DFT results

We ran rVV10 on LuSc2Sn3O6 (space group C2/m) and found that its electronic DOS in a window of about ±0.4 eV centered on the Fermi energy is 0.123 states/eV per atom.

We ran OFR2 on SrCa3O4 (space group Pm-3m) and found that its theoretical minimum direct band gap is 3.466 eV.

We ran PET-OMat-S (machine-learned potential) on MnAlSi (space group Pnma) and found that its B0 is 183 GPa.

We ran SevenNet-0 (machine-learned potential) on CoCuAl (space group P4/nmm) (remark: without LO-TO splitting) and found that its highest phonon wavenumber at q = 0 (without LO–TO splitting) is 318 cm-1.